DFT results

We ran r2SCAN meta-GGA on a Ga atom (with a share of the trapped electrons; neighbours O at 1.91, 1.92 and 1.95 Å; nearest metal Ga at 2.54 Å; 4.11 Å from the defect) at an O vacancy holding one H (charge -1; as H on metal; the missing O was bonded to 1 In, 1 Ga and 2 Zn; nearest metals Ga at 1.9 Å, In at 2.2 Å, Zn at 2.2 Å, Zn at 2.7 Å and Zn at 3.6 Å) in amorphous phase of InGaZnO4 (270 K/ps quench) (remark: a learned potential made the glass; it may ionize in a larger cell; metals trap two of the electrons, and in HSE06 such forms are almost never as stable as charge +1) and found that its number of s electrons gained within the atom's sphere on introducing the defect is 0.12.